Formula & Symmetry & System & Theory & Theoretical band gap E$_{g}$ [eV] \\
\hline
monoclinic Na$_{6}$SiWO$_{8}$ & P2, no. 3 & (100) in-plane biaxial strain of -1% & r2SCAN & 3.4 \\